{"formula": "ScTe₂", "sg": "P3̄m1", "xc": "r2SCAN+rVV10", "average volume per atom [A^3/atom]": 30}
{"formula": "ScRh₄Ir", "sg": "Cmmm", "xc": "r²SCAN", "average volume per atom [A^3/atom]": 15}